DFT results

1. monoclinic Y6InTe5 (space group C2/m): r2SCAN+rVV10 ε′(633 nm) 2.5, imaginary part of the dielectric function at 633 nm 9.4
2. tetragonal LaAg2Au2 (space group I4/mmm): r2SCAN meta-GGA ε′(633 nm) -4.9, imaginary part of the dielectric function at 633 nm 13
3. FeNi2 (space group Immm): r2SCAN meta-GGA ε′(633 nm) -8.7, imaginary part of the dielectric function at 633 nm 30
4. ScMg16Al12 (space group I-43m): r2SCAN meta-GGA ε′(633 nm) -35, imaginary part of the dielectric function at 633 nm 29
5. orthorhombic Au3Sn2 (space group Fdd2): r2SCAN meta-GGA ε′(633 nm) -22, imaginary part of the dielectric function at 633 nm 25
6. CaLa2InO (space group P4/mmm): r2SCAN+rVV10 ε′(633 nm) -1.4, imaginary part of the dielectric function at 633 nm 18
7. Pd2Pt3Zn2 (space group C2/m): r2SCAN meta-GGA ε′(633 nm) -13, imaginary part of the dielectric function at 633 nm 20
8. hexagonal LaCo3Sn2 (space group P63/mmc): r2SCAN meta-GGA ε′(633 nm) -1.4, imaginary part of the dielectric function at 633 nm 13
9. orthorhombic CaAg2Sn3 (space group Immm): r2SCAN meta-GGA ε′(633 nm) -16, imaginary part of the dielectric function at 633 nm 18
10. LaMgPd2In4 (space group Amm2): r2SCAN meta-GGA ε′(633 nm) -4.7, imaginary part of the dielectric function at 633 nm 21
11. monoclinic Mg3Au4Al2 (space group C2/m): r2SCAN meta-GGA ε′(633 nm) -14, imaginary part of the dielectric function at 633 nm 21
12. orthorhombic TaNb6Zn (space group Amm2): r2SCAN meta-GGA ε′(633 nm) -11, imaginary part of the dielectric function at 633 nm 29